DFT results

Within LAK on r²SCAN geometries, an O atom (bonded to 2 In and 2 Zn at 1.96 to 2.29 Å) in amorphous In-Ga-Zn oxide (In:Ga:Zn = 1:1:2) (defect-free, quenched sample 5) (remark: such values missed their lab check; a learned potential made the glass) is found to have a ¹⁷O NMR quadrupolar coupling parameter C_Q of 1.26 MHz.